Q: What does PET-OMAD-S (machine-learned potential) give for AuAg3La4Si4 (space group Imm2, orthorhombic)?
A: The enthalpy of formation is -0.67 eV per atom.

Task: estimate the vdW-DF3-opt2 result for Zn4Ge4Te3Se (space group P3m1, trigonal).
Answer: average DOS within approximately ±0.4 eV of the Fermi level 0.373 states/eV per atom